DFT results

RPBE ΔSCF on r2SCAN+rVV10 geometries run on bare Cu(100) surface, surface Cu atom (bonded to 8 Cu, and to Cl of the adsorbate; level with the adsorbate-free surface's top heavy atom; one of 4 alike) beside reacted MoO2Cl2 (split into ClMoO2 (on Cu) and Cl (on Cu)), coverage = 0.99/nm2 (remark: its lab check passed, but had no case like this; other products may be lower) finished: core-level Cu 2p3/2 binding energy (from the Fermi level, calibrated to one measured line) = 932.54 eV, core-level Cu 2p3/2 binding-energy shift (relative to the substrate's own line) = -0.27 eV